First-principles data

Q: What does PBE give for tetragonal Pb1 Sn1 [I-4m2] (at 2 GPa)?
A: The calculated energy band gap is 0.00 eV.

Q: What does PBEsol give for orthorhombic Ba1 O6 Pb1 Ti2 [Pmm2]?
A: The calculated density is 7.044 g cm⁻³, the mean distance to the closest neighbouring atom is 2.038 Å, the unit-cell parameter a is 3.927 Å, the lattice parameter b is 7.843 Å, the c-axis lattice parameter is 4.105 Å and the average distance from the Ti site to its 6 nearest neighbors is 2.002 Å.

Q: What does PBE0 give for orthorhombic Ag1 Li1 S2 [Pnnm]?
A: The calculated E_g (direct) is 2.239 eV.

Task: estimate the PBEsol result for tetragonal Ge1 Hf4 O16 Si1 Sn2 [P-4m2] (+1.6% uniaxial strain along [110]).
Answer: V/N 12.2 A^3/atom

Task: estimate the PBE result for tetragonal Cl3 Li6 N1 [I4/m].
Answer: calculated E_g (direct) 2.601 eV

Task: estimate the PBEsol result for Ti2Nb2CN3 [Pmmm] (+1% uniaxial strain along [010]).
Answer: longest C bond length in the first coordination shell 2.178 Å and mean transverse strain ε_trans -0.150 %

Q: What does HSE06@PBE give for monoclinic ordered Si0.5Ge0.5 [Cm] (remark: doubtful: the step to a band edge, which was taken from another method's bands, may not hold here)?
A: The calculated energy band gap is 0.66 eV.
In the lab, Si0.5Ge0.5 (alloy, amorphous) shows an optical gap of 1.43 eV (film, hydrogenated a-Si,Ge:H, about 50 at.% Ge, magnetron sputtered, Tauc plot).

Q: What does PBE give for orthorhombic Al2 Ga1 Nd1 Ni2 [Cmcm]?
A: The unit-cell parameter a is 9.980 Å, the lattice parameter b is 7.838 Å and the c-axis lattice parameter is 5.130 Å.